{"compound": "La2PtSe", "space_group": "#166", "method": "DFT (PBEsol)", "density of states within about 0.2 eV of the Fermi level [states/eV per atom]": 0.644, "shear modulus (Hill average) [GPa]": 26.98, "Young's modulus (Hill average) [GPa]": 71.89, "elastic constant C11 [GPa]": 106.3, "elastic constant C12 [GPa]": 45.67, "elastic constant C13 [GPa]": 55.05}
{"compound": "AgHfPd2", "space_group": "#123", "method": "PET-OMat-S (machine-learned potential)", "remark": "without LO-TO splitting", "highest zone-center phonon [cm-1]": 177}
{"compound": "HfZr5N5", "space_group": "C2/m", "system": "(100) surface, 4.8 Å film", "method": "BEEF-vdW", "density of states within about 0.2 eV of the Fermi level [states/eV per atom]": 0.611}
{"compound": "TlIn4I5", "space_group": "R-3m", "system": "neutral In vacancy (site 1 of 2), 30-atom cell", "method": "HSE06 hybrid DFT", "calculated widest gap near the Fermi level [eV]": 1.928, "calculated gap between filled and empty levels [eV]": 0.000}